- W2C in Pbcn, (001) surface, ending in half a plane of C over W: DFT (r2SCAN) tensile surface stress averaged over directions 2.9 N/m